rev-vdW-DF2 run on cyclo[CCHCHCHCH] adsorbed on Al/Sc-terminated Al3Sc(111) precovered with 10.3 N per nm², in-plane cell area 1.16 nm² (remark: the surface itself rearranges; may include a further rebuilding of the surface) finished: work-function difference between the surface with and without the adsorbate = -0.11 eV, upper end of the adsorbate's harmonic vibrational spectrum = 3131 cm-1